Relaxed structures from a DFT study of these cases:
- a Si dangling bond (backed by three Si) with added O near the interface of HfSiO4 on Si(001)
- a Si dangling bond (backed by three Si) near the interface of HfSiO4 on Si(001)

They can include metastable forms and reference structures, such as a clean host or a free molecule. Learned potentials proposed many of the starting structures, and made any amorphous part.

A periodic cell (H3Hf19O89Si123, net moment 1 μB), relaxed in HSE06:
234
Lattice="10.8885 0 0 0 10.8885 0 -1.2979 0.0441 32.6726" pbc="T T T"
O 9.218 1.393 0.116
O 1.159 3.912 0.07
O 3.603 6.776 0.144
Si 0.246 5.23 0.436
Si 5.546 10.226 0.435
Si 7.313 8.561 0.544
Si 8.09 2.49 0.575
Si 4.745 5.665 0.588
Si 10.325 0.313 0.664
Si 2.216 2.852 0.76
Si 2.562 7.905 0.758
Si 6.438 1.226 1.706
Si 9.305 4.166 1.704
Si 6.399 6.823 1.837
Si 9.12 9.496 1.777
Si 3.82 9.509 1.898
Si 3.733 4.087 2.005
Si 0.979 1.381 2.055
Si 1.08 6.705 2.063
Si 7.857 5.442 3.085
Si 5.15 2.628 3.151
Si 10.494 8.141 3.175
Si 2.412 10.854 3.233
Si 7.802 10.859 3.198
Si 10.522 2.823 3.28
Si 5.087 8.119 3.304
Si 2.419 5.396 3.435
Si 9.164 1.367 4.548
Si 6.519 4.04 4.479
Si 9.153 6.781 4.544
Si 1.015 9.482 4.538
Si 3.764 1.339 4.573
Si 6.468 9.507 4.602
Si 1.004 4.059 4.705
Si 3.774 6.79 4.701
Si 7.824 2.708 5.919
Si 5.174 5.381 5.923
Si 7.823 8.132 5.939
Si 5.101 10.867 5.946
Si 10.554 10.879 5.88
Si 2.397 2.668 5.969
Si 10.511 5.455 5.961
Si 2.36 8.161 5.961
Si 1.019 1.306 7.299
Si 6.467 1.349 7.278
Si 3.777 4.053 7.276
Si 9.175 4.06 7.301
Si 1.005 6.799 7.299
Si 6.485 6.758 7.311
Si 3.732 9.515 7.309
Si 9.206 9.511 7.253
Si -0.34 2.689 8.644
Si 5.121 2.704 8.645
Si 2.399 5.43 8.609
Si 5.096 8.131 8.649
Si -0.343 8.16 8.643
Si 7.833 10.858 8.61
Si 7.834 5.405 8.687
Si 2.373 10.856 8.683
Si 3.765 1.349 9.987
Si 9.166 1.323 9.987
Si 6.459 4.046 10.037
Si 1.051 4.067 9.959
Si 3.73 6.774 10.008
Si 9.201 6.795 10.001
Si 1.016 9.476 10.026
Si 6.483 9.499 9.98
Si 2.434 2.745 11.328
Si -0.302 5.427 11.324
Si -0.376 10.839 11.343
Si 5.128 10.875 11.335
Si 7.803 2.651 11.388
Si 5.099 5.431 11.381
Si 2.376 8.118 11.401
Si 7.821 8.129 11.365
Si 1.049 1.342 12.559
Si 9.2 4.067 12.625
Si 6.458 6.784 12.739
Si 3.795 9.507 12.673
Si 9.15 9.491 12.732
Si 6.427 1.305 12.79
Si 3.773 4.076 12.763
Si 1.022 6.736 12.763
Si 2.405 0.031 13.934
Si -0.292 2.687 13.905
Si 7.829 5.352 14.042
Si -0.391 8.1 14.074
Si 5.127 8.195 14.118
Si 5.105 2.72 14.178
Si 2.428 5.421 14.161
Si 7.76 10.784 14.152
Si 9.223 1.352 15.22
Si 1.08 9.514 15.213
Si 3.646 1.364 15.433
Si 1.028 3.959 15.353
Si 9.082 6.766 15.425
Si 6.544 4.025 15.539
Si 3.804 6.826 15.498
Si 6.458 9.451 15.669
Si -0.195 0.084 16.481
Si -0.53 5.171 16.58
Si 5.581 5.844 16.688
Si 2.603 8.502 16.68
Si 1.962 2.347 16.845
Si 8.271 2.838 16.764
Si 4.786 10.749 16.817
Si 7.311 7.509 16.884
O 0.842 1.178 17.138
O 9.272 4.083 17.119
O 3.669 9.629 17.249
H 9.971 10.247 17.553
O 0.289 5.815 17.781
O 1.675 8.068 17.898
O 8.18 1.972 18.108
H 5.195 5.448 18.064
O 5.192 0.721 18.165
O 2.315 2.784 18.351
O 7.694 7.549 18.469
Hf 0.641 7.081 19.221
O 4.062 7.819 19.551
Si 4.705 1.014 19.68
O -0.207 0.457 19.836
O 10.067 8.556 19.765
O 3.13 0.583 19.877
Hf 8.893 1.703 19.962
O 9.816 5.865 20.022
Hf 1.552 2.099 20.111
O 5.033 2.505 20.226
O -0.118 3.24 20.189
O 7.576 0.371 20.35
O 2.029 6.259 20.289
Hf 8.353 7.332 20.343
O 1.469 9.242 20.326
O 4.435 5.226 20.442
O 8.341 3.599 20.469
Si 3.592 6.613 20.543
Si -0.045 9.833 20.485
Hf 3.42 9.386 20.647
O 5.242 10.611 20.611
Si 9.714 4.383 20.747
O 2.72 3.315 21.081
Si 4.267 3.723 21.064
O 7.599 8.986 21.299
Si 6.687 10.391 21.507
O 7.23 6.187 21.567
O 3.652 7.556 21.895
O 1.358 1.092 22.012
O -0.482 9.912 22.032
O 9.316 1.664 22.141
O 9.965 4.75 22.316
O 9.371 7.414 22.334
O 4.96 3.936 22.543
O 3.174 10.036 22.55
O 6.911 0.617 22.684
O 5.787 9.313 22.724
Si 2.573 0.588 23.024
O 3.713 1.662 23.125
Si 8.018 1.679 23.169
Hf 6.667 5.062 23.233
Si 9.737 6.094 23.212
Hf 7.39 7.98 23.18
Hf -0.265 0.418 23.333
O 7.327 3.095 23.43
O 5.74 6.837 23.612
Hf 4.264 8.398 23.776
O 8.318 5.984 24.038
O 0.151 6.232 24.136
O 2.191 8.05 24.167
O 1.592 0.393 24.309
Hf 4.771 2.784 24.338
O 8.873 0.99 24.396
O 7.893 9.11 24.648
Si 1.384 6.872 24.957
O -0.311 9.982 24.964
O 5.732 1.243 25.055
O 5.839 4.437 25.194
O 2.529 5.755 25.238
O 3.56 9.957 25.209
O 3.319 3.305 25.58
O 5.082 8.144 25.688
Hf 1.583 9.545 25.738
Hf 8.813 10.29 25.856
O 0.906 7.713 26.238
Si 2.774 4.613 26.347
Si 4.409 9.349 26.497
Si 5.962 1.025 26.615
O 7.529 0.769 26.955
O -0.984 1.134 26.966
O 1.346 4.443 27.096
O 5.319 10.536 27.101
Hf 5.836 4.348 27.21
O 5.604 2.445 27.293
O 1.239 10.57 27.401
O 3.881 5.014 27.523
O 8.866 9.145 27.469
O 3.293 9.028 27.601
O 7.697 4.785 27.787
Si 0.265 0.807 27.878
O 1.197 2.076 28.343
Hf 8.484 1.186 28.706
O 9.656 3.273 28.886
Hf 0.704 4.157 28.859
O 3.619 0.939 28.974
Si 8.749 4.667 29.01
Si 8.476 8.967 29.018
O -0.83 5.676 29.073
O -0.534 0.422 29.261
O 7.385 7.798 29.318
Si 2.385 1.762 29.513
O 5.415 4.095 29.473
O 5.212 9.263 29.627
Hf 3.38 9.888 29.57
O 7.942 10.392 29.552
O 7.197 2.219 29.695
O 1.682 5.766 29.768
O 4.94 6.746 29.838
O -1.016 8.606 29.846
O 2.469 3.348 29.876
Hf 3.747 5.211 29.917
O 1.642 8.793 29.944
Si 5.972 7.961 30.131
Si 6.635 3.534 30.399
O 7.862 4.625 30.378
Hf 0.236 7.092 30.419
O 1.68 0.698 30.517
Hf 0.283 10.143 30.753
O 3.7 10.251 31.6
O -0.897 6.136 31.741
O 6.356 8.046 31.713
O 3.875 5.057 31.846
O 6.161 3.224 31.902
O 0.461 8.454 32.094
O -0.969 10.809 32.077
H 1.645 2.203 32.349
